Formula  Space group  Case  Functional  Remark  Result  lab value
beta′-AgZn  -  -  PBEsol  -  ρ 9.488 g/cm^3; mean nearest-neighbour (NN) spacing 2.700 Å; length of lattice vector a 3.118 Å; average distance from the Ag site to its 8 nearest neighbors 2.700 Å  a = 3.156 Å (CsCl type)
HfSe3  -  2D slab  PBEsol  -  minimum optical phonon frequency ω_min at the Γ point (imaginary modes negative) 38.34 1/cm  -
ordered Na0.5Li0.5GaTe2  P-421m  -  MS2  doubtful: it includes the strain energy of another functional's geometry  formation energy from the elements -0.49 eV per atom  -
F3Li2  R-3c  -  PBEsol  -  theoretical band gap Eg 0.00 eV  -